[Hg(NH$_3$)$_5$]2+ cation in aqueous media, trigonal bipyramidal, singlet by B3LYP-D4/C-PCM with 12 explicit outer waters → mean mercury–ammonia bond length 2.395 angstrom, number of solute–outer water hydrogen bonds with the solute as donor 7, hydrogen-bond number N$_{HB}$ (donor: outer waters, acceptor: solute) 0.00